First-principles data

tetragonal Al3Zr (I4/mmm), 0.2 at% Al above stoichiometry, D0_23 (tI16) polymorph | RPBE + dilute-defect thermodynamics (remark: the same calculation in r2SCAN missed its lab check on diffusion in compounds; may not be converged with the cell's size) | effective activation energy at 300 °C of diffusion by the Zr antisite-vacancy pair, formation plus migration (along c): 7.17 eV